Calculated properties

optB86b-vdW on r2SCAN geometries predicts that In dissolved in molybdenum phosphide (space group P-6m2) (chemical-potential range limited by precipitation of the pure elements or by vacancies forming spontaneously, without other compounds as competing phases) (remark: the same calculation in r2SCAN missed its lab check) has an equilibrium activation energy for diffusion by the P vacancy mechanism, relative to its most stable site (Mo-rich limit) of 3.60 eV and an equilibrium E_a for P-vacancy-assisted diffusion from the ground-state site, P-rich of 5.68 eV.